We ran TM on Sr4GeTeI2 (P2/m) and found that its formation energy is -1.42 eV per atom. We ran HSE06+D3(BJ) on Y2GeBr2 (C2/m) and found that its computed band gap is 0.40 eV.